Task: estimate the PBEsol on HSE06 geometries result for the Al_Ga–N_i complex in GaN (charge +2, spin 1/2, about C1 symmetry, nucleus: Ga with 4 N at 1.89 to 2.06 Å, 2.84 Å from the atom with the most spin).
Answer: quadrupole coupling eQVzz/h of ⁶⁹Ga 61.9 MHz and net spin on the atom (in its Voronoi cell) 0.044 electrons

Task: estimate the hybrid DFT (HSE06) result for Au on Zn's site in ZnInGaO4 in R3m (remark: spin-orbit coupling matters here, and is left out; less sure for a partly filled d or f shell; the host's gap may be too narrow).
Answer: transition level above valence band (+2/+1) 0.38 eV, transition level below conduction band (+2/+1) 2.66 eV, transition level above valence band (+1/0) 1.99 eV, transition level below conduction band (+1/0) 1.04 eV, transition level above valence band (0/-1) 2.41 eV and transition level below conduction band (0/-1) 0.62 eV

Q: What does rev-vdW-DF2 give for the reaction Ru(CO)* → Ru* + CO* on Ru(0001) precovered with 9.8 CO per nm² (1.02 nm² surface supercell) (remark: this method missed its lab check on clean surfaces' barriers; only an estimate, as no saddle converged)?
A: The energy of the transition state less that on the clean surface, both relative to the gas is 0.87 eV.

Task: estimate the binary-encounter-Bethe (BEB) theory on Hartree-Fock orbitals with an ωB97M-V threshold result for gaseous Zn(Me-amd) (name: (N,N'-dimethylacetamidinato)zinc) (remark: not checked against measurements).
Answer: electron-impact ionization rate coefficient (Maxwellian electrons, kT = 2 eV) 1.1e-15 m³/s, electron-impact ionization rate coefficient (Maxwellian electrons, kT = 3 eV) 5.6e-15 m³/s, electron-impact ionization rate coefficient (Maxwellian electrons, kT = 5 eV) 2.7e-14 m³/s and electron-impact ionization rate coefficient (Maxwellian electrons, kT = 10 eV) 1.2e-13 m³/s

Q: What does r2SCAN+rVV10 give for antipolar orthorhombic (Pbca) HfO2 doped with 3.12 cat.% Mg, charge-compensated by oxygen vacancies on 1.56% of the O sites (Hf31MgO63 SQS supercell, one configuration, matched to the polar phase's (001) plane at 0% biaxial strain, own lowest-energy orientation) (remark: not checked against measurements)?
A: The energy relative to the polar Pca21 film is -14.9 meV per formula unit.

Q: What does ωB97X-D3(BJ) give for gaseous Br2⁻ (doublet, anion of: bromine)?
A: The Hirshfeld charge on each Br atom is -0.50 e and the Hirshfeld spin population on each Br atom is 0.50.

Task: estimate the r2SCAN+rVV10 result for a van der Waals heterostructure of monolayer SnS2 on polar monolayer Ga2Se3 (α-In2Se3 structure) (1×1 SnS2 on the tetrahedral side of a 1×1 polar layer strained to match, P toward SnS2) (remark: not checked against measurements; rough, as the gap is nearly or fully closed).
Answer: conduction band offset (SnS2's edge minus the polar layer's) -1.337 eV and conduction band edge of SnS2 relative to the vacuum below the polar layer -6.084 eV

Task: estimate the DFT (LDA) result for polar orthorhombic ZrO2 (space group 29) with a cation-site Ti fraction of 6.25% ((001) thin film under +2% biaxial strain, one quasirandom Zr30Ti2O64 supercell) (remark: not checked against measurements).
Answer: lattice constant a 5.305 Å, lattice constant b 5.095 Å and lattice constant c 4.958 Å

Q: What does B2GP-PLYP-D3(BJ)//ωB97X-D3(BJ) give for the gas-phase dipolar dissociation e⁻ + CuI → Cu⁺ + I⁻ + e⁻ (remark: not checked against measurements)?
A: The thermochemical threshold energy at 0 K is 7.67 eV.

Task: estimate the transition-state theory with Eckart tunneling on ωB97M-V//ωB97X-D3(BJ) result for AlH(CH3)2 + SiH3N(CH3)2 → AlH(N(CH3)2)(CH3) + SiH3CH3 (ligand exchange, gas phase) (remark: not checked against measurements; overstated, as the saddle lies below the reactants).
Answer: log10 of the reaction probability per collision (100 °C, high-pressure limit) -8.9, log10 of the reaction probability per collision (200 °C, high-pressure limit) -8.6, log10 of the reaction probability per collision (300 °C, high-pressure limit) -8.3 and log10 of the reaction probability per collision (400 °C, high-pressure limit) -8.1

Task: estimate the DFT (LDA) result for rutile TiO2 with 1 Ti replaced by Mg and 1 oxygen vacancy in a supercell of 8 formula units ((101) film commensurately strained to a SnO2 substrate, minimum-energy configuration among those examined, P1, ideal rutile crystal axes, single domain, 0 K, all strains held constant) (remark: the same calculation in r2SCAN+rVV10 missed its lab check; for one orientation of the dopants; the cell is polar, so this may be a frozen ferroelectric's response; undoped rutile TiO2 comes out much too soft).
Answer: mean static permittivity 94.1, static permittivity normal to the film 108, static permittivity along a 71.4, static permittivity along b 63.0 and static permittivity along c 148

Q: What does PBE0-D3(BJ) give for the gas-phase reaction WF5Cl → WF5 + Cl?
A: The W-Cl distance to the leaving ligand in the reactant is 2.257 Å, the total Wiberg-Mayer bond order to the leaving ligand is 1.01, the relaxed force constant of the bond that breaks is 290 N/m, the Bader charge on the leaving ligand in the reactant is -0.45 e and the electronic dissociation energy to unrelaxed fragments is 436 kJ/mol.